crystal; symmetry; case; method; remark; result; experiment
NaAcPb2SeS3; Immm, No. 71; -; DFT (r2SCAN); doubtful; "relative permittivity εr (electronic contribution, averaged over directions) 9.015; directionally averaged long-wavelength refractive index 3.002"; -
SrPbSO6; P312, No. 149; -; DSH; -; theoretical E_gap 4.46 eV; -
La4Ga4O4Se3S5; Pm, No. 6; -; hybrid DFT (HSE06); -; mean atomic volume 19.2 Å³/atom; -
Al3Ni2; Cmmm, No. 65; -; SevenNet-l3i5 (machine-learned potential); -; E_form -0.58 eV atom⁻¹; Al3Ni2 (hexagonal, P-3m1): formation enthalpy = -282.4 kJ/mol (298 K)
Ti6CN5; P-3m1, No. 164; -; DFT (PBEsol); -; mean atomic volume 9.4 Å³/atom; -
Au2B; Pnnm, No. 58; lattice fixed to that of Pt2B; DFT (r2SCAN); -; lowest zone-center optical phonon frequency (negative if imaginary) -39.17 1/cm; -
Ga2AlAs3; I-4m2, No. 119; +2% (001) biaxial strain; DFT (r2SCAN); -; "a-axis length 4.095 Å; lattice parameter c 16.67 Å; density 4.649 g cm⁻³; mean nearest-neighbour (NN) spacing 2.472 Å; minimum first-shell distance around As 2.470 Å; longest As–X distance (X = first-shell neighbor) 2.478 Å"; -
MgFePt2; P4/mmm, No. 123; -0.5% (001) biaxial strain; DFT (PBEsol); -; net magnetic moment μ 0.86 μ_B/atom; -
Zr6ScGa2C3; C2/m, No. 12; -; DFT (r2SCAN); -; DOS within ~0.4 eV of EF 0.735 states/eV per atom; -
SrBa2Br5Cl; Cm, No. 8; -; r2SCAN+rVV10; -; theoretical E_gap 5.01 eV; -
CaSnSeTe; Pmm2; -; LAK; -; theoretical E_gap 0.44 eV; -
LiCu3; Pm-3m, No. 221; +2.4% [110]/[001] shear strain; hybrid DFT (HSE06); -; "DOS within ~0.2 eV of EF 0.303 states/eV per atom; energy relative to the unstrained structure 1.173 meV per atom; shearing stress 1.401 GPa"; -